formula & symmetry & functional & K$_0$ [GPa] \\
\hline
Ti$_6$GaC$_3$ & P2$_1$/m & r2SCAN & 154 \\
In(IO3)3 & R-3 & r2SCAN+rVV10 & 42 \\
YNi5P2 & Immm & r2SCAN & 177 \\
InGaAl2S6 & C2/c & r2SCAN & 27 \\
CaY$_2$Zn$_3$ & P4/mmm & r2SCAN & 53 \\
TmCoIn$_5$ & P4/mmm & r2SCAN & 79 \\
Y5Pd4Ag & P4/mmm & r2SCAN & 91 \\
Ca$_4$Mg$_3$In & R$\bar{3}$m & r2SCAN & 29 \\
superfluorous phase B (Mg$_{10}$Si$_3$O$_{14}$F$_4$) & - & r2SCAN & 153 \\
MgMnAu$_2$ & Fm$\bar{3}$m & r2SCAN & 106 \\
La$_3$CoIn$_3$Si$_2$ & P$\bar{6}$2m & r2SCAN & 71 \\
(ClO$_2$)BF$_4$ & Cc & r2SCAN+rVV10 & 19 \\
Ba$_2$Ca$_3$Sb$_4$ & P2$_1$/c & r2SCAN+rVV10 & 36 \\
HfTi$_2$Ni$_9$ & P4/mmm & r2SCAN & 208 \\
MgGa$_2$Te$_3$Se & P1 & r2SCAN+rVV10 & 34 \\
LaRhGa$_4$Ge$_2$ & P4/mmm & r2SCAN & 94 \\